Simulation summary

CsCl-type LuMg, r2SCAN-relaxed structure | r²SCAN + spin-orbit coupling | product of bulk resistivity and electron mean free path, ρ₀λ, for constant mean free path 11.3 ×10⁻¹⁶ Ω m²
single Si vacancy on NbSi$_{2}$(11-20) (C40 structure, Nb/Si termination), bulk-truncated surface, most stable termination | DFT-r2SCAN (remark: this method missed its lab check on pure metals' adatoms; its lowest form is Si vacancy plus Si on Nb's site plus Nb on Si's site; this ideal face wouldn't be stable in equilibrium) | energy barrier to migration parallel to [001] 1.86 eV | activation energy Q for [001] diffusion, formation plus migration, at exact stoichiometry and 300 °C 3.05 eV | ΔE$_{mig}$ (∥ [001], relative to lowest metastable state on path) 1.54 eV